Computed values

TiN(100) (clean surface), reaction Mo(cht)(CO)3 → Mo(cht)(CO)2* + CO* (and then CO leaves to the gas; Mo(cht)(CO)3 = tricarbonyl(cycloheptatriene)molybdenum) at a full inhibitor layer of ethanol (bound by EtOH → C2H5O* + ½ H2; 6.7 per nm²), surface cell area 1.78 nm² | rev-vdW-DF2//r2SCAN+rVV10 (remark: not checked against measurements; a higher saddle may lie on the way; from a constrained structure, not a true saddle) | saddle-point energy relative to the isolated reactants 2.09 eV | inhibitor-induced shift in transition-state energy (inhibited minus uninhibited surface, each at its best site) 2.67 eV
methylated amorphous SiO₂ with 2.8 × 10¹⁴ Si-CH₃/cm² and 1.4 × 10¹⁴ OH/cm² (SiOCH model), reaction [C7H17NO2Si]H* + Ru(EtCp)2 → [C7H17NO2Si]Ru(EtCp)* + EtCpH (Ru(EtCp)2 = bis(ethylcyclopentadienyl)ruthenium) at a full inhibitor layer of (3-aminopropyl)triethoxysilane (bound by APTES + H* → SiC7H18NO2* + C2H6O; 0.7 per nm²), surface cell area 1.45 nm² | r2SCAN+rVV10 (remark: not checked against measurements; an unconfirmed saddle; one patch of a glass that a learned potential made; the slab may have a lower form) | saddle-point energy relative to the isolated reactants 1.42 eV | transition-state energy relative to the adsorbed state 2.23 eV